Calculated properties

Compound & Case & Functional & Remark & Energy relative to the polar form [meV per 4-atom cell] \\
\hline
an SnS-type monolayer of SnSiSeTe (Si and Te above, Sn and Se below) & in a form that is relaxed from a start with the two planes slid opposite ways, and the metals close together between the chalcogens, on the polar form's lattice & DFT (r2SCAN) & not checked against measurements; the gap closes away from the polar form, so it's sensitive to the k-mesh & -277.59 \\